Simulation summary

Calculations on MgZnCl4 (space group C2/m) with PBE+D3(BJ) (remark: without LO-TO splitting) yield a highest Γ-point phonon frequency of 325 1/cm.